LDA gives Ti4CoAu8Al3 in P4/mmm (at 8 GPa) a density of states N(E) averaged over approximately EF ± 0.4 eV of 0.925 states/eV per atom, a spin polarization near the Fermi level of -18.65 % and a maximum atom-resolved spin moment of 1.467 μ_B.
revTPSS gives the yttrium zirconium titanium germanide YZr4TiGe4 in P4/m a theoretical energy band gap of 0.0 eV.